DFT results

1. zinc-blende GaAs, Ga–O defect pair (GaAs–OAs), charge 0, spin 1/2, about C1 symmetry, nucleus: Ga with 4 Ga at 2.37 to 2.50 Å, part of the defect and with the most spin: DFT-HSE06 (remark: the isotropic part lacks core polarization) isotropic ⁶⁹Ga hyperfine coupling a -56.3 MHz, axial ⁶⁹Ga hyperfine coupling b (A∥ = a + 2b) 78.6 MHz
2. fluorinated α-Al2O3(0001), with 10.2 F per nm², ligand transfer F* + TiCl4 → Cl* + TiFCl3, which hands Cl to a top Al atom (originally bonded to 2 O and 2 F; already with 2 Cl in place of as many F), 1.37 nm² cell: ωB97M-V//r2SCAN+rVV10 (remark: not checked against measurements; the ligand ends on another atom; the starting surface has a lower form) reaction energy (from the separated reactants to the separated products) -0.07 eV
3. ZrN in Fm-3m, Be diffusion via vacancies, N sublattice, paired with V_N, rich limits at the elemental references or the onset of spontaneous vacancy formation, other compounds not considered: RPBE on r2SCAN geometries (remark: the same calculation in r2SCAN missed its lab check; diffusion in real samples may be far faster) activation energy of diffusion with equilibrium vacancies (Zr-rich) 3.03 eV, activation energy of diffusion with equilibrium vacancies (N-rich) 5.00 eV
4. zinc-blende InP, substitutional Bi on the In site (BiIn), overall spin moment 0 μB when the defect charge is +2, 1 μB when it is +1: HISS (remark: such barriers missed their lab check, and real ones can be far lower) Marcus capture barrier (electron capture at charge +2) 1.13 eV, classical capture barrier from the configuration-coordinate curves (hole capture at charge +1) 0.08 eV, Marcus capture barrier (hole capture at charge +1) 0.05 eV